Computed values

anisotropic Eliashberg theory in r2SCAN gives tetragonal CuHfSi2 (space group P4/nmm) an anisotropic Eliashberg Tc (r2SCAN) of 0.3 K. anisotropic Eliashberg theory in r2SCAN predicts that tetragonal BaIrSi3 (space group I4mm) has an anisotropic Eliashberg Tc (r2SCAN) of 1.2 K. anisotropic Eliashberg theory in r2SCAN gives rhombohedral B2Li3 (space group R-3m) an anisotropic Eliashberg Tc (r2SCAN) of 27.1 K.